| compound | case | functional | remark | result |
|---|---|---|---|---|
| interstitial hydrogen in amorphous indium gallium zinc oxide (In:Ga:Zn = 1:2:1) | 171-atom sample no. 4, Fermi level at the conduction band minimum, against ½H2 | HSE06 | a learned potential made the glass; the activation energy is too high, to judge by measurements | lowest formation energy plus long-range migration barrier (charge +1) 0.38 eV |
| oxygen vacancy in amorphous In–Ga–Zn–O (In:Ga:Zn = 1:4:1) | mean over samples, Fermi level at the conduction band minimum, against ½O2 | r²SCAN | a learned potential made the glass; not checked against measurements | lowest formation energy plus long-range migration barrier (charge +2) 4.03 eV |
| an O vacancy in amorphous InGaZnO4 of low density (5.53 g/cm³) | 168-atom sample no. 7, Fermi level at the conduction band minimum, against ½O2 | r²SCAN | a learned potential made the glass; not checked against measurements | lowest formation energy plus long-range migration barrier (charge +2) 3.63 eV |
| interstitial H in amorphous In-Zn oxide (In:Zn = 1:3) | 153-atom sample no. 3, Fermi level at the conduction band minimum, against ½H2 | HISS | a learned potential made the glass; the activation energy is too high, to judge by measurements | lowest formation energy plus long-range migration barrier (charge +1) 0.14 eV |
| oxygen vacancy point defect in non-crystalline Ga2O3 | 180-atom sample no. 7, Fermi level at the conduction band minimum, against ½O2 | DD-PBE0 | a learned potential made the glass; not checked against measurements; corrected for the glass's own relaxation | lowest formation energy plus long-range migration barrier (charge +2) 5.95 eV |
| an O vacancy in amorphous In-Zn oxide (In:Zn = 1:5) | 150-atom sample no. 2, Fermi level at the conduction band minimum, against ½O2 | r²SCAN | a learned potential made the glass; not checked against measurements; a lower path may be missing | lowest formation energy plus long-range migration barrier (charge +2) 2.91 eV |
| oxygen vacancy in amorphous In–Ga–Zn–O (In:Ga:Zn = 10:1:1) | 177-atom sample no. 7, Fermi level at the conduction band minimum, against ½O2 | HISS | a learned potential made the glass; not checked against measurements; the highest saddle's energy is only estimated; corrected for the glass's own relaxation | lowest formation energy plus long-range migration barrier (charge +2) 3.28 eV |
| H interstitial in amorphous In-Ga-O (In:Ga = 1:1) | 180-atom sample no. 2, Fermi level at the conduction band minimum, against ½H2 | HISS | a learned potential made the glass; the activation energy is too high, to judge by measurements | lowest formation energy plus long-range migration barrier (charge +1) 0.55 eV |
| H interstitial in amorphous In-Ga-O (In:Ga = 1:5) | 180-atom sample no. 7, Fermi level at the conduction band minimum, against ½H2 | HISS | a learned potential made the glass; the activation energy is too high, to judge by measurements | lowest formation energy plus long-range migration barrier (charge +1) 1.26 eV |
| interstitial hydrogen in amorphous indium gallium zinc oxide (In:Ga:Zn = 3:2:1) | 174-atom sample no. 7, Fermi level at the conduction band minimum, against ½H2 | HSE06 (relaxed in HSE06) | a learned potential made the glass; the activation energy is too high, to judge by measurements | lowest formation energy plus long-range migration barrier (charge +1) 0.20 eV |
| interstitial H in amorphous In-Ga-Zn oxide (In:Ga:Zn = 3:1:2) | 168-atom sample no. 2, Fermi level at the conduction band minimum, against ½H2 | HSE06 (relaxed in HSE06) | a learned potential made the glass; the activation energy is too high, to judge by measurements; the highest saddle's energy is only estimated | lowest formation energy plus long-range migration barrier (charge +1) 0.12 eV |
| an O vacancy in amorphous In-Ga-Zn oxide (In:Ga:Zn = 2:1:1) | 171-atom sample no. 1, Fermi level at the conduction band minimum, against ½O2 | HSE06 (relaxed in HSE06) | a learned potential made the glass; not checked against measurements; corrected for the glass's own relaxation | lowest formation energy plus long-range migration barrier (charge +2) 3.62 eV |
| H interstitial in amorphous Ga-Zn-O (Ga:Zn = 2:1) | 168-atom sample no. 3, Fermi level at the conduction band minimum, against ½H2 | DD-PBE0 | a learned potential made the glass; the activation energy is too high, to judge by measurements | lowest formation energy plus long-range migration barrier (charge +1) 1.53 eV |
| interstitial H in amorphous In2O3 | mean over samples, Fermi level at the conduction band minimum, against ½H2 | r²SCAN | a learned potential made the glass; the activation energy is too high, to judge by measurements | lowest formation energy plus long-range migration barrier (charge +1) -0.47 eV |
| interstitial hydrogen in amorphous indium gallium zinc oxide (In:Ga:Zn = 2:1:3) | 162-atom sample no. 7, Fermi level at the conduction band minimum, against ½H2 | DD-PBE0 | a learned potential made the glass; the activation energy is too high, to judge by measurements | lowest formation energy plus long-range migration barrier (charge +1) 0.52 eV |